First-principles data

near-interface N_O in an a-Al2O3/a-InGa3Zn2O8 stack, 1.2 Å into the amorphous Al2O3 from interface 1, at a site bonded to 2 Al + 1 Ga / TASK (remark: one site in one model; a metastable level in HSE06; the glass itself may hold the carrier; includes a wider rearrangement of the stack; not converged with the cell's size; the same calculation in HSE06 missed its lab check) / Fermi level above the amorphous InGa3Zn2O8 VBM at which charge states +3 and +2 have equal formation energy: 0.54 eV